Mn2C [Pnnm], magnetic configuration: parallel | LDA | electronic density of states near the Fermi level (within about 0.4 eV): 1.279 states/eV per atom | maximum local spin moment: 0.000 μ_B
Ni4Zr3Ge2Si2 [Immm], +3% equibiaxial strain in (010) | LDA | electronic density of states near the Fermi level (within about 0.4 eV): 0.446 states/eV per atom
PbGe14Si [P3m1], external pressure of 2 GPa | HSE06 | electronic density of states near the Fermi level (within about 0.4 eV): 0.079 states/eV per atom
Cu3CoMg2O6 [Pm], magnetic configuration: parallel | PBEsol | electronic density of states near the Fermi level (within about 0.4 eV): 0.558 states/eV per atom | spin polarization around the Fermi energy: -33.92 % | maximum local spin moment: 1.702 μ_B
InAl5As4Bi2 [P3m1] | SCAN | electronic density of states near the Fermi level (within about 0.4 eV): 0.150 states/eV per atom
CoMn2Si3 [Cmmm] | PBEsol | electronic density of states near the Fermi level (within about 0.4 eV): 0.715 states/eV per atom | maximum local spin moment: 1.609 μ_B
Hf4CO [Cmmm] | r²SCAN | electronic density of states near the Fermi level (within about 0.4 eV): 0.409 states/eV per atom | E − E(I41md ordering): 4.910 meV per atom
TiSiGe [P2/c], -4.5% equibiaxial strain in (010), other strain components zero | optB88-vdW | electronic density of states near the Fermi level (within about 0.4 eV): 0.366 states/eV per atom
Mn7SrO12 [Im-3], -1% equibiaxial strain in (001) | r²SCAN | electronic density of states near the Fermi level (within about 0.4 eV): 0.149 states/eV per atom | maximum local spin moment: 3.865 μ_B | total energy per atom referenced to zero strain: 2.472 meV per atom | direction-averaged in-plane stress σ_ip (positive for tension): -3.532 GPa
V2ZrHfSe2Te6 [Pm] | r2SCAN+rVV10 | electronic density of states near the Fermi level (within about 0.4 eV): 0.451 states/eV per atom | spin polarization around the Fermi energy: 54.68 % | maximum local spin moment: 1.726 μ_B
Ni3Pt12Co [P4/mmm] | PBEsol | electronic density of states near the Fermi level (within about 0.4 eV): 1.412 states/eV per atom | spin polarization around the Fermi energy: -29.45 % | maximum local spin moment: 1.956 μ_B
Ti2Ta2Ru2Co3Ni3 [R3m] | r2SCAN+rVV10 | electronic density of states near the Fermi level (within about 0.4 eV): 1.257 states/eV per atom